We ran the RPA on two polymorphs (on r2SCAN's orbitals) on LiAt [F-43m] and found that its random-phase approximation (RPA) energy referenced to the alternative crystal structure is 16 meV atom⁻¹.
When rock-salt LiBr [Fm-3m] is calculated with the RPA on two polymorphs (on r2SCAN's orbitals), the random-phase approximation (RPA) energy referenced to the alternative crystal structure is 4 meV atom⁻¹.